Relaxed structures from a DFT study of these cases:
- a 2-atom Sb cluster on bare θ-TaN(0001), ending in Ta
- a single Sb adatom on bare θ-TaN(0001), ending in Ta
- a 3-atom Sb cluster on bare θ-TaN(0001), ending in Ta
- a 4-atom Sb cluster on bare θ-TaN(0001), ending in Ta

They can include metastable forms and reference structures, such as a clean host or a free molecule. Learned potentials proposed many of the starting structures, and made any amorphous part.

A slab (N36Sb3Ta48), relaxed in PBEsol with the first 36 atoms held:
87
Lattice="10.1499 0 0 -5.0749 8.79 0 0 0 27.1" pbc="T T F"
Ta 0 0 2
Ta 5.075 0 2
Ta 2.537 1.465 2
Ta 7.612 1.465 2
Ta 0 2.93 2
Ta 5.075 2.93 2
Ta -2.538 4.395 2
Ta 2.537 4.395 2
Ta 0 5.86 2
Ta 5.075 5.86 2
Ta -2.538 7.325 2
Ta 2.537 7.325 2
N 3.383 0 3.44
N 8.458 0 3.44
N 0.846 1.465 3.44
N 5.921 1.465 3.44
N -1.692 2.93 3.44
N 3.383 2.93 3.44
N 0.846 4.395 3.44
N 5.921 4.395 3.44
N -1.692 5.86 3.44
N 3.383 5.86 3.44
N -4.229 7.325 3.44
N 0.846 7.325 3.44
Ta 0 0 4.88
Ta 5.075 0 4.88
Ta 2.537 1.465 4.88
Ta 7.612 1.465 4.88
Ta 0 2.93 4.88
Ta 5.075 2.93 4.88
Ta -2.538 4.395 4.88
Ta 2.537 4.395 4.88
Ta 0 5.86 4.88
Ta 5.075 5.86 4.88
Ta -2.538 7.325 4.88
Ta 2.537 7.325 4.88
N 3.383 0.001 6.316
N 0.845 1.464 6.316
N 5.922 1.467 6.315
N -1.692 2.93 6.32
N 3.384 2.93 6.316
N 0.846 4.394 6.316
N 5.922 4.397 6.317
N -1.69 5.86 6.316
N 3.383 5.86 6.32
N 0.845 7.324 6.316
N 5.918 7.325 6.315
N 3.38 8.789 6.317
Ta 5.077 0.001 7.75
Ta 10.148 0.001 7.755
Ta 2.539 1.462 7.754
Ta 7.612 1.467 7.762
Ta -0.002 2.927 7.758
Ta 5.075 2.932 7.755
Ta -2.536 4.396 7.761
Ta 2.541 4.395 7.758
Ta 0.002 5.857 7.755
Ta 5.074 5.861 7.763
Ta -2.539 7.324 7.75
Ta 2.535 7.324 7.761
N 8.462 0.001 9.157
N 0.848 1.448 9.169
N 5.911 1.474 9.163
N 3.397 2.92 9.169
N 8.449 2.934 9.197
N 0.843 4.4 9.151
N 5.917 4.392 9.156
N -1.681 5.875 9.161
N 3.384 5.869 9.197
N -4.232 7.339 9.163
N 0.828 7.323 9.161
N -1.681 8.772 9.159
Ta 5.077 0.004 10.611
Ta 2.548 1.448 10.606
Ta 7.591 1.441 10.631
Ta 0.049 2.934 10.607
Ta 5.115 2.937 10.613
Ta -2.551 4.444 10.633
Ta 2.509 4.354 10.606
Ta -0.015 5.886 10.621
Ta 5.105 5.867 10.631
Ta -2.542 7.326 10.609
Ta 2.5 7.36 10.634
Ta 5.049 8.76 10.612
Sb 1.76 2.806 12.923
Sb -1.596 3.016 12.864
Sb 3.258 5.814 12.864

A slab (N36Sb3Ta48, net moment 4 μB), relaxed in r2SCAN+rVV10 with the first 36 atoms held:
87
Lattice="10.1499 0 0 -5.0749 8.79 0 0 0 27.1" pbc="T T F"
Ta 0 0 2
Ta 5.075 0 2
Ta 2.537 1.465 2
Ta 7.612 1.465 2
Ta 0 2.93 2
Ta 5.075 2.93 2
Ta -2.538 4.395 2
Ta 2.537 4.395 2
Ta 0 5.86 2
Ta 5.075 5.86 2
Ta -2.538 7.325 2
Ta 2.537 7.325 2
N 3.383 0 3.44
N 8.458 0 3.44
N 0.846 1.465 3.44
N 5.921 1.465 3.44
N -1.692 2.93 3.44
N 3.383 2.93 3.44
N 0.846 4.395 3.44
N 5.921 4.395 3.44
N -1.692 5.86 3.44
N 3.383 5.86 3.44
N -4.229 7.325 3.44
N 0.846 7.325 3.44
Ta 0 0 4.88
Ta 5.075 0 4.88
Ta 2.537 1.465 4.88
Ta 7.612 1.465 4.88
Ta 0 2.93 4.88
Ta 5.075 2.93 4.88
Ta -2.538 4.395 4.88
Ta 2.537 4.395 4.88
Ta 0 5.86 4.88
Ta 5.075 5.86 4.88
Ta -2.538 7.325 4.88
Ta 2.537 7.325 4.88
N 3.383 0 6.321
N 8.455 -0.001 6.323
N 0.845 1.464 6.322
N 5.922 1.467 6.32
N -1.692 2.93 6.326
N 3.384 2.93 6.322
N 0.846 4.394 6.322
N 5.922 4.397 6.323
N -1.69 5.86 6.322
N 3.383 5.86 6.326
N 0.845 7.323 6.322
N 5.918 7.324 6.32
Ta 5.076 0.001 7.761
Ta 10.148 0.001 7.765
Ta 2.539 1.461 7.766
Ta 7.612 1.467 7.774
Ta -0.002 2.927 7.77
Ta 5.075 2.932 7.765
Ta -2.536 4.396 7.773
Ta 2.541 4.395 7.77
Ta 0.001 5.857 7.768
Ta 5.073 5.861 7.774
Ta -2.539 7.324 7.761
Ta 2.535 7.324 7.773
N 8.46 0.004 9.173
N 0.848 1.447 9.182
N 5.913 1.474 9.179
N 3.397 2.918 9.182
N 8.45 2.934 9.216
N 0.845 4.397 9.167
N 5.916 4.395 9.173
N -1.682 5.875 9.18
N 3.384 5.87 9.216
N -4.233 7.336 9.179
N 0.828 7.324 9.18
N -1.681 8.771 9.177
Ta 5.077 0.009 10.635
Ta 2.546 1.449 10.636
Ta 0.052 2.931 10.635
Ta 5.119 2.939 10.638
Ta 2.511 4.351 10.636
Ta -2.547 7.327 10.636
Ta 5.045 8.756 10.639
Ta 7.59 1.445 10.661
Ta -2.551 4.446 10.661
Ta -0.015 5.884 10.658
Ta 5.104 5.869 10.66
Ta 2.501 7.363 10.661
Sb -1.572 3.072 12.908
Sb 3.204 5.831 12.908
Sb 1.772 2.797 12.966

A slab (N36Sb3Ta48), relaxed in RPBE with the first 36 atoms held:
87
Lattice="10.1499 0 0 -5.0749 8.79 0 0 0 27.1" pbc="T T F"
Ta 0 0 2
Ta 5.075 0 2
Ta 2.537 1.465 2
Ta 7.612 1.465 2
Ta 0 2.93 2
Ta 5.075 2.93 2
Ta -2.538 4.395 2
Ta 2.537 4.395 2
Ta 0 5.86 2
Ta 5.075 5.86 2
Ta -2.538 7.325 2
Ta 2.537 7.325 2
N 3.383 0 3.44
N 8.458 0 3.44
N 0.846 1.465 3.44
N 5.921 1.465 3.44
N -1.692 2.93 3.44
N 3.383 2.93 3.44
N 0.846 4.395 3.44
N 5.921 4.395 3.44
N -1.692 5.86 3.44
N 3.383 5.86 3.44
N -4.229 7.325 3.44
N 0.846 7.325 3.44
Ta 0 0 4.88
Ta 5.075 0 4.88
Ta 2.537 1.465 4.88
Ta 7.612 1.465 4.88
Ta 0 2.93 4.88
Ta 5.075 2.93 4.88
Ta -2.538 4.395 4.88
Ta 2.537 4.395 4.88
Ta 0 5.86 4.88
Ta 5.075 5.86 4.88
Ta -2.538 7.325 4.88
Ta 2.537 7.325 4.88
N 3.383 0 6.344
N 0.845 1.465 6.345
N 5.922 1.467 6.343
N -1.691 2.93 6.349
N 3.384 2.931 6.345
N 0.847 4.393 6.346
N 5.923 4.397 6.345
N -1.691 5.86 6.344
N 3.383 5.859 6.349
N 0.845 7.324 6.344
N 5.918 7.324 6.343
N 3.38 8.789 6.345
Ta 5.076 0.001 7.805
Ta 10.147 0.001 7.809
Ta 2.539 1.462 7.81
Ta 7.613 1.467 7.816
Ta -0.001 2.927 7.816
Ta 5.075 2.932 7.809
Ta -2.535 4.396 7.816
Ta 2.541 4.395 7.816
Ta 0.001 5.857 7.81
Ta 5.073 5.861 7.816
Ta -2.539 7.325 7.805
Ta 2.535 7.324 7.816
N 8.461 0.001 9.241
N 5.913 1.475 9.247
N 0.844 4.399 9.238
N 5.918 4.392 9.241
N -1.682 5.874 9.246
N -4.234 7.337 9.247
N 0.828 7.323 9.246
N -1.683 8.774 9.243
N 0.847 1.447 9.252
N 3.398 2.919 9.252
N 8.45 2.933 9.28
N 3.385 5.869 9.28
Ta 5.077 0.006 10.719
Ta 2.546 1.45 10.721
Ta 7.593 1.445 10.744
Ta 0.047 2.933 10.73
Ta 5.114 2.938 10.725
Ta -2.548 4.441 10.746
Ta 2.511 4.356 10.731
Ta -0.014 5.885 10.736
Ta 5.102 5.867 10.744
Ta -2.544 7.326 10.72
Ta 2.502 7.357 10.746
Ta 5.048 8.76 10.725
Sb -1.604 3.03 13.047
Sb 3.252 5.834 13.048
Sb 1.775 2.786 13.106

A slab (N36Sb4Ta48), relaxed in PBEsol with the first 36 atoms held:
88
Lattice="10.1499 0 0 -5.0749 8.79 0 0 0 27.1" pbc="T T F"
Ta 0 0 2
Ta 5.075 0 2
Ta 2.537 1.465 2
Ta 7.612 1.465 2
Ta 0 2.93 2
Ta 5.075 2.93 2
Ta -2.538 4.395 2
Ta 2.537 4.395 2
Ta 0 5.86 2
Ta 5.075 5.86 2
Ta -2.538 7.325 2
Ta 2.537 7.325 2
N 3.383 0 3.44
N 8.458 0 3.44
N 0.846 1.465 3.44
N 5.921 1.465 3.44
N -1.692 2.93 3.44
N 3.383 2.93 3.44
N 0.846 4.395 3.44
N 5.921 4.395 3.44
N -1.692 5.86 3.44
N 3.383 5.86 3.44
N -4.229 7.325 3.44
N 0.846 7.325 3.44
Ta 0 0 4.88
Ta 5.075 0 4.88
Ta 2.537 1.465 4.88
Ta 7.612 1.465 4.88
Ta 0 2.93 4.88
Ta 5.075 2.93 4.88
Ta -2.538 4.395 4.88
Ta 2.537 4.395 4.88
Ta 0 5.86 4.88
Ta 5.075 5.86 4.88
Ta -2.538 7.325 4.88
Ta 2.537 7.325 4.88
N 3.383 0 6.315
N 8.46 0.001 6.315
N 0.847 1.465 6.32
N 5.92 1.465 6.316
N -1.69 2.929 6.315
N 3.383 2.93 6.316
N 0.846 4.397 6.315
N 5.92 4.394 6.32
N -1.693 5.859 6.315
N 3.382 5.861 6.315
N 0.845 7.326 6.32
N 5.921 7.323 6.315
Ta 0.002 -0.001 7.758
Ta 5.075 0 7.759
Ta 2.537 1.465 7.759
Ta 7.61 1.465 7.754
Ta 0.002 2.931 7.758
Ta 5.075 2.931 7.76
Ta 2.538 4.393 7.753
Ta 7.612 4.393 7.758
Ta -0.002 5.861 7.758
Ta 5.073 5.859 7.758
Ta -2.537 7.327 7.753
Ta 2.537 7.327 7.758
N 8.456 0.017 9.152
N 0.831 1.465 9.198
N 5.934 1.466 9.168
N 3.377 2.942 9.168
N 8.456 2.913 9.152
N 0.862 4.402 9.152
N 5.928 4.408 9.197
N 3.37 5.85 9.152
N -1.705 5.871 9.152
N -4.213 7.319 9.152
N 0.853 7.313 9.198
N -1.699 8.779 9.168
Ta 5.057 0.031 10.613
Ta 2.573 1.465 10.613
Ta 7.659 1.465 10.611
Ta 5.058 2.9 10.614
Ta -0.012 2.973 10.625
Ta -2.494 4.384 10.624
Ta 2.514 4.436 10.611
Ta -0.031 5.828 10.624
Ta 5.043 5.892 10.624
Ta -2.561 7.285 10.611
Ta 2.58 7.336 10.625
Ta 5.063 8.747 10.624
Sb 0.807 1.462 12.856
Sb 4.229 1.466 12.937
Sb 5.944 4.43 12.857
Sb 0.86 7.296 12.856

A slab (N36Sb4Ta48), relaxed in PBEsol with the first 36 atoms held:
88
Lattice="10.1499 0 0 -5.0749 8.79 0 0 0 27.1" pbc="T T F"
Ta 0 0 2
Ta 5.075 0 2
Ta 2.537 1.465 2
Ta 7.612 1.465 2
Ta 0 2.93 2
Ta 5.075 2.93 2
Ta -2.538 4.395 2
Ta 2.537 4.395 2
Ta 0 5.86 2
Ta 5.075 5.86 2
Ta -2.538 7.325 2
Ta 2.537 7.325 2
N 3.383 0 3.44
N 8.458 0 3.44
N 0.846 1.465 3.44
N 5.921 1.465 3.44
N -1.692 2.93 3.44
N 3.383 2.93 3.44
N 0.846 4.395 3.44
N 5.921 4.395 3.44
N -1.692 5.86 3.44
N 3.383 5.86 3.44
N -4.229 7.325 3.44
N 0.846 7.325 3.44
Ta 0 0 4.88
Ta 5.075 0 4.88
Ta 2.537 1.465 4.88
Ta 7.612 1.465 4.88
Ta 0 2.93 4.88
Ta 5.075 2.93 4.88
Ta -2.538 4.395 4.88
Ta 2.537 4.395 4.88
Ta 0 5.86 4.88
Ta 5.075 5.86 4.88
Ta -2.538 7.325 4.88
Ta 2.537 7.325 4.88
N 3.381 0.001 6.314
N 0.845 1.468 6.317
N 5.92 1.467 6.315
N -1.69 2.932 6.319
N 3.383 2.933 6.318
N 0.848 4.395 6.326
N 5.923 4.395 6.322
N -1.69 5.858 6.319
N 3.383 5.857 6.318
N 0.845 7.322 6.317
N 5.92 7.324 6.315
N 3.381 8.789 6.314
Ta 10.146 0.002 7.747
Ta 7.614 1.465 7.75
Ta -2.536 7.325 7.75
Ta -0.003 8.788 7.747
Ta 2.536 1.469 7.752
Ta 0.001 2.934 7.768
Ta 5.079 2.931 7.756
Ta -2.537 4.395 7.766
Ta 2.538 4.395 7.771
Ta 0.001 5.856 7.768
Ta 5.079 5.86 7.756
Ta 2.536 7.322 7.753
N 5.929 1.443 9.15
N -4.221 7.347 9.149
N 3.373 0.003 9.157
N 0.843 1.459 9.16
N 3.387 2.914 9.161
N 8.45 2.927 9.169
N 0.849 4.395 9.21
N 5.932 4.395 9.192
N -1.7 5.864 9.169
N 3.387 5.876 9.161
N 0.844 7.332 9.16
N 3.373 8.788 9.158
Ta 10.136 0.011 10.603
Ta 2.526 1.441 10.612
Ta 7.6 1.443 10.607
Ta -0.033 2.886 10.643
Ta 5.084 2.853 10.614
Ta -2.513 4.395 10.639
Ta -0.034 5.904 10.642
Ta 5.084 5.938 10.615
Ta -2.55 7.347 10.607
Ta 2.526 7.349 10.613
Ta -0.014 8.78 10.603
Ta 2.64 4.395 10.65
Sb 0.948 4.398 12.804
Sb 4.704 4.397 12.821
Sb 1.548 4.362 15.538
Sb 4.199 4.355 15.55

A slab (N36Sb4Ta48, net moment 4 μB), relaxed in r2SCAN+rVV10 with the first 36 atoms held:
88
Lattice="10.1499 0 0 -5.0749 8.79 0 0 0 27.1" pbc="T T F"
Ta 0 0 2
Ta 5.075 0 2
Ta 2.537 1.465 2
Ta 7.612 1.465 2
Ta 0 2.93 2
Ta 5.075 2.93 2
Ta -2.538 4.395 2
Ta 2.537 4.395 2
Ta 0 5.86 2
Ta 5.075 5.86 2
Ta -2.538 7.325 2
Ta 2.537 7.325 2
N 3.383 0 3.44
N 8.458 0 3.44
N 0.846 1.465 3.44
N 5.921 1.465 3.44
N -1.692 2.93 3.44
N 3.383 2.93 3.44
N 0.846 4.395 3.44
N 5.921 4.395 3.44
N -1.692 5.86 3.44
N 3.383 5.86 3.44
N -4.229 7.325 3.44
N 0.846 7.325 3.44
Ta 0 0 4.88
Ta 5.075 0 4.88
Ta 2.537 1.465 4.88
Ta 7.612 1.465 4.88
Ta 0 2.93 4.88
Ta 5.075 2.93 4.88
Ta -2.538 4.395 4.88
Ta 2.537 4.395 4.88
Ta 0 5.86 4.88
Ta 5.075 5.86 4.88
Ta -2.538 7.325 4.88
Ta 2.537 7.325 4.88
N 3.383 0.001 6.322
N 8.459 0.001 6.32
N 0.847 1.465 6.325
N 5.92 1.465 6.322
N -1.691 2.929 6.32
N 3.383 2.929 6.322
N 0.846 4.396 6.32
N 5.92 4.394 6.325
N -1.693 5.86 6.32
N 3.382 5.861 6.32
N -4.229 7.324 6.32
N 0.845 7.326 6.325
Ta 0.002 -0.001 7.768
Ta 5.075 -0.001 7.773
Ta 2.537 1.465 7.773
Ta 7.61 1.465 7.764
Ta 0.002 2.931 7.768
Ta 5.075 2.931 7.773
Ta 2.539 4.393 7.764
Ta 7.612 4.393 7.768
Ta -0.002 5.862 7.768
Ta 5.073 5.858 7.768
Ta -2.536 7.327 7.764
Ta 2.537 7.327 7.768
N 8.455 0.017 9.167
N 0.831 1.465 9.218
N 5.931 1.465 9.184
N 3.378 2.939 9.184
N 8.456 2.913 9.167
N 0.862 4.401 9.167
N 5.928 4.408 9.218
N 3.369 5.849 9.167
N -1.705 5.871 9.167
N -4.213 7.318 9.167
N 0.853 7.312 9.218
N -1.697 8.781 9.184
Ta 5.057 0.031 10.646
Ta 2.572 1.465 10.646
Ta 7.662 1.465 10.638
Ta 5.057 2.9 10.646
Ta 2.512 4.438 10.637
Ta -2.563 7.282 10.638
Ta -0.013 2.974 10.65
Ta -2.493 4.384 10.65
Ta -0.032 5.827 10.651
Ta 5.043 5.893 10.65
Ta 2.581 7.336 10.651
Ta 5.062 8.746 10.651
Sb 0.764 1.463 12.896
Sb 5.964 4.466 12.896
Sb 0.883 7.259 12.896
Sb 4.229 1.466 12.974

A slab (N36Sb4Ta48), relaxed in RPBE with the first 36 atoms held:
88
Lattice="10.1499 0 0 -5.0749 8.79 0 0 0 27.1" pbc="T T F"
Ta 0 0 2
Ta 5.075 0 2
Ta 2.537 1.465 2
Ta 7.612 1.465 2
Ta 0 2.93 2
Ta 5.075 2.93 2
Ta -2.538 4.395 2
Ta 2.537 4.395 2
Ta 0 5.86 2
Ta 5.075 5.86 2
Ta -2.538 7.325 2
Ta 2.537 7.325 2
N 3.383 0 3.44
N 8.458 0 3.44
N 0.846 1.465 3.44
N 5.921 1.465 3.44
N -1.692 2.93 3.44
N 3.383 2.93 3.44
N 0.846 4.395 3.44
N 5.921 4.395 3.44
N -1.692 5.86 3.44
N 3.383 5.86 3.44
N -4.229 7.325 3.44
N 0.846 7.325 3.44
Ta 0 0 4.88
Ta 5.075 0 4.88
Ta 2.537 1.465 4.88
Ta 7.612 1.465 4.88
Ta 0 2.93 4.88
Ta 5.075 2.93 4.88
Ta -2.538 4.395 4.88
Ta 2.537 4.395 4.88
Ta 0 5.86 4.88
Ta 5.075 5.86 4.88
Ta -2.538 7.325 4.88
Ta 2.537 7.325 4.88
N 3.384 0.001 6.345
N 8.459 0.001 6.343
N 0.847 1.465 6.348
N 5.92 1.465 6.345
N -1.69 2.929 6.343
N 3.384 2.929 6.345
N 0.845 4.397 6.343
N 5.92 4.394 6.348
N -1.693 5.859 6.343
N 3.382 5.861 6.343
N 0.845 7.326 6.348
N 5.92 7.323 6.343
Ta 0.002 -0.001 7.812
Ta 5.075 0 7.817
Ta 2.537 1.465 7.817
Ta 7.61 1.465 7.807
Ta 0.002 2.931 7.812
Ta 5.075 2.93 7.817
Ta 2.539 4.393 7.807
Ta 7.612 4.393 7.812
Ta -0.002 5.862 7.812
Ta 5.073 5.858 7.812
Ta -2.536 7.327 7.807
Ta 2.537 7.327 7.812
N 8.455 0.017 9.235
N 8.455 2.913 9.235
N 0.862 4.401 9.235
N 3.37 5.849 9.235
N -1.705 5.871 9.235
N -4.213 7.319 9.235
N 0.833 1.465 9.281
N 5.932 1.465 9.254
N 3.377 2.94 9.254
N 5.927 4.406 9.281
N 0.852 7.314 9.281
N -1.698 8.78 9.254
Ta 5.058 0.029 10.737
Ta 2.57 1.465 10.737
Ta 7.658 1.465 10.723
Ta 5.058 2.902 10.737
Ta -0.012 2.971 10.735
Ta -2.496 4.385 10.735
Ta 2.514 4.435 10.722
Ta -0.029 5.83 10.735
Ta 5.045 5.89 10.735
Ta -2.561 7.285 10.723
Ta 2.578 7.335 10.735
Ta 5.063 8.749 10.735
Sb 0.769 1.463 13.03
Sb 5.961 4.462 13.03
Sb 0.88 7.263 13.031
Sb 4.229 1.466 13.115

A slab (N36Sb4Ta48, net moment 4 μB), relaxed in r2SCAN+rVV10 with the first 36 atoms held:
88
Lattice="10.1499 0 0 -5.0749 8.79 0 0 0 27.1" pbc="T T F"
Ta 0 0 2
Ta 5.075 0 2
Ta 2.537 1.465 2
Ta 7.612 1.465 2
Ta 0 2.93 2
Ta 5.075 2.93 2
Ta -2.538 4.395 2
Ta 2.537 4.395 2
Ta 0 5.86 2
Ta 5.075 5.86 2
Ta -2.538 7.325 2
Ta 2.537 7.325 2
N 3.383 0 3.44
N 8.458 0 3.44
N 0.846 1.465 3.44
N 5.921 1.465 3.44
N -1.692 2.93 3.44
N 3.383 2.93 3.44
N 0.846 4.395 3.44
N 5.921 4.395 3.44
N -1.692 5.86 3.44
N 3.383 5.86 3.44
N -4.229 7.325 3.44
N 0.846 7.325 3.44
Ta 0 0 4.88
Ta 5.075 0 4.88
Ta 2.537 1.465 4.88
Ta 7.612 1.465 4.88
Ta 0 2.93 4.88
Ta 5.075 2.93 4.88
Ta -2.538 4.395 4.88
Ta 2.537 4.395 4.88
Ta 0 5.86 4.88
Ta 5.075 5.86 4.88
Ta -2.538 7.325 4.88
Ta 2.537 7.325 4.88
N 3.381 0.001 6.319
N 0.845 1.468 6.322
N 5.92 1.466 6.32
N -1.69 2.932 6.324
N 3.383 2.933 6.324
N 0.848 4.395 6.332
N 5.923 4.395 6.326
N -1.69 5.858 6.324
N 3.383 5.857 6.324
N 0.845 7.322 6.322
N 5.92 7.324 6.32
N 3.381 8.789 6.319
Ta 10.146 0.002 7.758
Ta 2.535 1.469 7.763
Ta 7.613 1.465 7.76
Ta 0.001 2.934 7.779
Ta 5.079 2.931 7.768
Ta -2.537 4.395 7.777
Ta 2.538 4.395 7.785
Ta 0.002 5.856 7.779
Ta 5.079 5.859 7.767
Ta -2.537 7.325 7.76
Ta 2.536 7.321 7.764
Ta -0.004 8.788 7.758
N 3.372 0.003 9.174
N 5.928 1.443 9.167
N 0.843 1.458 9.176
N 3.389 2.914 9.176
N 8.45 2.926 9.185
N 0.848 4.395 9.229
N 5.934 4.395 9.208
N -1.699 5.864 9.185
N 3.389 5.876 9.176
N -4.222 7.347 9.167
N 0.842 7.332 9.177
N 3.372 8.787 9.174
Ta 10.133 0.009 10.631
Ta 2.523 1.442 10.641
Ta 7.602 1.439 10.635
Ta 5.086 2.853 10.641
Ta 5.086 5.938 10.641
Ta 2.523 7.348 10.642
Ta -2.548 7.351 10.635
Ta -0.017 8.781 10.631
Ta -0.036 2.884 10.672
Ta -2.504 4.395 10.667
Ta 2.644 4.395 10.688
Ta -0.036 5.906 10.672
Sb 0.936 4.399 12.844
Sb 4.739 4.397 12.854
Sb 1.577 4.363 15.569
Sb 4.231 4.361 15.579

A slab (N36Sb4Ta48), relaxed in RPBE with the first 36 atoms held:
88
Lattice="10.1499 0 0 -5.0749 8.79 0 0 0 27.1" pbc="T T F"
Ta 0 0 2
Ta 5.075 0 2
Ta 2.537 1.465 2
Ta 7.612 1.465 2
Ta 0 2.93 2
Ta 5.075 2.93 2
Ta -2.538 4.395 2
Ta 2.537 4.395 2
Ta 0 5.86 2
Ta 5.075 5.86 2
Ta -2.538 7.325 2
Ta 2.537 7.325 2
N 3.383 0 3.44
N 8.458 0 3.44
N 0.846 1.465 3.44
N 5.921 1.465 3.44
N -1.692 2.93 3.44
N 3.383 2.93 3.44
N 0.846 4.395 3.44
N 5.921 4.395 3.44
N -1.692 5.86 3.44
N 3.383 5.86 3.44
N -4.229 7.325 3.44
N 0.846 7.325 3.44
Ta 0 0 4.88
Ta 5.075 0 4.88
Ta 2.537 1.465 4.88
Ta 7.612 1.465 4.88
Ta 0 2.93 4.88
Ta 5.075 2.93 4.88
Ta -2.538 4.395 4.88
Ta 2.537 4.395 4.88
Ta 0 5.86 4.88
Ta 5.075 5.86 4.88
Ta -2.538 7.325 4.88
Ta 2.537 7.325 4.88
N 3.381 0.001 6.342
N 0.845 1.468 6.345
N 5.92 1.466 6.343
N -1.69 2.932 6.346
N 3.383 2.933 6.347
N 5.923 4.395 6.349
N -1.69 5.859 6.346
N 3.383 5.857 6.347
N 0.845 7.322 6.345
N 5.92 7.324 6.343
N 3.381 8.789 6.342
N 0.848 4.395 6.354
Ta 10.147 0.002 7.802
Ta 2.536 1.469 7.807
Ta 7.613 1.465 7.805
Ta 0.002 2.934 7.823
Ta 5.078 2.931 7.812
Ta -2.537 4.395 7.819
Ta 2.538 4.395 7.829
Ta 0.002 5.856 7.823
Ta 5.078 5.859 7.812
Ta -2.537 7.325 7.805
Ta 2.536 7.321 7.808
Ta -0.003 8.788 7.802
N 3.373 0.004 9.241
N 5.927 1.446 9.235
N 0.844 1.459 9.244
N 3.387 2.917 9.248
N 3.387 5.873 9.248
N -4.223 7.344 9.235
N 0.844 7.331 9.245
N 3.373 8.786 9.241
N 8.451 2.927 9.253
N 0.85 4.395 9.29
N 5.933 4.395 9.27
N -1.699 5.863 9.253
Ta 10.135 0.009 10.714
Ta 2.525 1.442 10.725
Ta 7.601 1.442 10.719
Ta 5.085 2.861 10.732
Ta -2.512 4.395 10.75
Ta 5.086 5.929 10.732
Ta -2.548 7.347 10.719
Ta 2.525 7.348 10.725
Ta -0.015 8.781 10.714
Ta -0.03 2.891 10.757
Ta 2.63 4.395 10.783
Ta -0.031 5.899 10.757
Sb 0.925 4.398 12.993
Sb 4.733 4.397 13.003
Sb 1.536 4.377 15.796
Sb 4.226 4.374 15.799
